Computed values

compound; system; functional; remark; result
activated complex in the gas-phase protolytic reaction between Nb(OH)₂Cl₃ and H₂O that yields Nb(OH)₃Cl₂ and HCl; singlet reaction channel; ωB97X-D3(BJ); -; "magnitude of the imaginary vibrational frequency 364 cm-1; Hirshfeld partial charge summed over the first reactant's atoms 0.06 e"
transition state of the gas-phase abstraction Cu(hfac)(vtms) + H → Cu(Si(CH2)(CH3)2(CHCH2))(hfac) + H2; "doublet path; hfac: hexafluoroacetylacetonate, vtms: vinyltrimethylsilane, SiC5H12"; ωB97X-D3(BJ); -; "magnitude of the imaginary vibrational frequency 1443 cm-1; Hirshfeld partial charge summed over the first reactant's atoms 0.02 e; total spin population on the atoms of the first reactant 0.59"
TS of Mo-O bond scission in MoO₂(OH)-OMoO₂OH (MoO₃ cluster model) via acid hydrolysis by H₃O⁺ in aqueous solution; "3 further explicit waters, etchant at 1 mol/L, hydrolysis; at this point: Mo-O breaks"; B3LYP-D4/C-PCM; -; magnitude of the imaginary vibrational frequency 33 cm-1
transition state of the gas-phase abstraction Co(EtCp)2 + H → Co(cyclo[C(CHCH3)CHCHCHCH])(EtCp) + H2; triplet pathway; ωB97X-D3(BJ); -; "magnitude of the imaginary vibrational frequency 1362 cm-1; Hirshfeld partial charge summed over the first reactant's atoms 0.04 e; total spin population on the atoms of the first reactant 1.49"
activated complex through which Ti(CH₃)Cl₃ and SiCl₄ exchange ligands in the gas phase to form TiCl₄ and SiCl₃CH₃; singlet reaction channel; ωB97X-D3(BJ); -; "magnitude of the imaginary vibrational frequency 184 cm-1; Ti–Si distance for the extra bond between the two reactants 2.92 Å; Mayer bond order of the extra titanium–silicon bond connecting the two reactant fragments 0.19; Ti–Cl distance for the extra bond between the two reactants 2.65 Å; Mayer bond order of the extra titanium–chlorine bond connecting the two reactant fragments 0.37; Hirshfeld partial charge summed over the first reactant's atoms -0.12 e"
transition state of the gas-phase protolysis Ti(CH3)2Cp2 + HI → Ti(CH3)2CpI + CpH; reaction step 1 of 2 on the singlet potential energy surface; ωB97X-D3(BJ); -; "magnitude of the imaginary vibrational frequency 207 cm-1; Hirshfeld partial charge summed over the first reactant's atoms 0.39 e"
the transition state of the gas-phase ligand exchange Ni(Me-amd)2 + SiH2Cl2 → Ni(Me-amd)Cl + SiH2ClN(C(CH3)(NCH3))(CH3); "singlet path; Me-amd: N,N'-dimethylacetamidinate"; ωB97X-D3(BJ); spin-contaminated; "magnitude of the imaginary vibrational frequency 64 cm-1; Hirshfeld partial charge summed over the first reactant's atoms 0.34 e; absolute net spin density on the first-reactant fragment 0.05"
the transition state of the gas-phase oxidative addition Ru(CH3)Cp(CO) + H2O → RuH(CH3)Cp(OH)(CO); singlet path; ωB97X-D3(BJ); -; "magnitude of the imaginary vibrational frequency 978 cm-1; Hirshfeld partial charge summed over the first reactant's atoms 0.20 e"
the transition state of the gas-phase protolysis Pt(MeCp)(CH3)2Cl + HCl → Pt(MeCp)(CH3)Cl2 + CH4; singlet path, step 2 of 2; ωB97X-D3(BJ); -; "magnitude of the imaginary vibrational frequency 126 cm-1; Pt–H distance for the extra bond between the two reactants 2.07 Å; Mayer bond order of the extra platinum–hydrogen bond connecting the two reactant fragments 0.17; Hirshfeld partial charge summed over the first reactant's atoms 0.58 e"
activated complex through which BBr₃ and AlI₃ exchange ligands in the gas phase to form BBr₂I and AlBrI₂; reaction step 2 of 2 on the singlet potential energy surface; ωB97X-D3(BJ); -; "magnitude of the imaginary vibrational frequency 128 cm-1; Hirshfeld partial charge summed over the first reactant's atoms -0.08 e"
first transition state (TS1) for H₂PO₄⁻ attack on Ga(OH)₂(H₂O)-NHGa(OH)₂(H₂O) (a cluster representing GaN) leading to Ga–N bond rupture in water; "3 further explicit waters, etchant at 1 mol/L, a path on which the metal first binds the new group; at this point: Ga-O forms"; B3LYP-D4/C-PCM; -; magnitude of the imaginary vibrational frequency 64 cm-1
activated complex in the gas-phase protolytic reaction between RuHCl₃ and H₂ that yields RuH₂Cl₂ and HCl; singlet reaction channel; ωB97X-D3(BJ); -; "magnitude of the imaginary vibrational frequency 401 cm-1; Ru–H distance for the extra bond between the two reactants 1.65 Å; Mayer bond order of the extra ruthenium–hydrogen bond connecting the two reactant fragments 0.52; H-H bond length, additional bond between the reaction partners 0.99 Å; Mayer bond order for the extra H-H bond linking the two reactants 0.39; Hirshfeld partial charge summed over the first reactant's atoms -0.09 e"
the transition state of the gas-phase oxidative addition Rh(MeCp) + CH4 → RhH(MeCp)(CH3); triplet path, step 2 of 2; ωB97X-D3(BJ); -; "magnitude of the imaginary vibrational frequency 277 cm-1; Hirshfeld partial charge summed over the first reactant's atoms 0.15 e; total spin population on the atoms of the first reactant 1.80"
transition state of the gas-phase protolysis MoH(CH3O)Cp2 + CH3OH → Mo(CH3O)2Cp2 + H2; singlet reaction channel; ωB97X-D3(BJ); -; "magnitude of the imaginary vibrational frequency 1222 cm-1; Mo–H distance for the extra bond between the two reactants 1.95 Å; Mayer bond order of the extra molybdenum–hydrogen bond connecting the two reactant fragments 0.20; Hirshfeld partial charge summed over the first reactant's atoms 0.05 e"
activated complex in the gas-phase protolytic reaction between SiH₂I₂ and CH₃CH₂OH that yields SiHI₂OCH₂CH₃ and H₂; singlet reaction channel; ωB97X-D3(BJ); -; "magnitude of the imaginary vibrational frequency 1374 cm-1; Si–H distance for the extra bond between the two reactants 1.89 Å; Mayer bond order of the extra silicon–hydrogen bond connecting the two reactant fragments 0.18; Hirshfeld partial charge summed over the first reactant's atoms -0.16 e"
transition state of the gas-phase abstraction Ru(cymene)(chd) + CH3 → Ru(cyclo[C(C(CH3)2)CHCHC(CH3)CHCH])(chd) + CH4; "doublet path; chd: 1,3-cyclohexadiene, cymene: p-cymene"; ωB97X-D3(BJ); -; "magnitude of the imaginary vibrational frequency 1588 cm-1; Hirshfeld partial charge summed over the first reactant's atoms 0.02 e; total spin population on the atoms of the first reactant 0.46"